Simulation summary

Compound & Symmetry & Case & Method & Result \\
\hline
MnCrO$_5$ & C2/c & - & r²SCAN+U & density 3.54 g/cm³; energy above competing phases 126 meV/atom; states at Fermi level 0.17 per eV per atom \\
collapsed tetragonal CaFe$_2$As$_2$ & - & no spin & r²SCAN & density 6.19 g/cm³; cohesive energy 3.82 eV/atom; states at Fermi level 0.40 per eV per atom \\
SrMnCl$_5$ & Pmmm & - & r²SCAN+U & density 2.33 g/cm³; energy above competing phases 127 meV/atom \\
CsHg$_2$TlAs$_2$ & P-3m1 & - & r²SCAN+rVV10 & density 8.00 g/cm³; energy above competing phases 64 meV/atom; cohesive energy 2.01 eV/atom; states at Fermi level 0.03 per eV per atom \\
Cs2PdI3Br3 & P4/mmm & - & r²SCAN & density 4.75 g/cm³; energy above competing phases 10 meV/atom; cohesive energy 2.53 eV/atom \\
MnSnAs2 & I-42d & - & r²SCAN & density 5.09 g/cm³; energy above competing phases 28 meV/atom; cohesive energy 3.29 eV/atom \\
SrCd$_2$As$_2$ & P-3m1 & - & r²SCAN & density 5.93 g/cm³; energy above competing phases -92 meV/atom; cohesive energy 2.72 eV/atom \\
Cs$_2$SnGeF$_6$ & Pm & - & rev-vdW-DF2 & density 4.06 g/cm³ \\